Simulation summary

formula & symmetry & functional & remark & result \\
\hline
ordered CoPTe$_{0.75}$Se$_{0.25}$ & Pc, No. 7 & SOGGA & doubtful: the gap is so narrow that the bands may be inverted & electron effective mass m* 1.44 m₀ \\
LiTiIrSn & F$\bar{4}$3m, No. 216 & mBJ & - & photon energy at which the absorption coefficient reaches 10 μm⁻¹ 1.603 eV; optical reflectance for 589 nm light 56.96 %; refractive index at a wavelength of 589 nm 5.840; imaginary refractive index (589 nm) 2.736; refractive index at a wavelength of 193 nm 1.800; imaginary refractive index (193 nm) 2.209 \\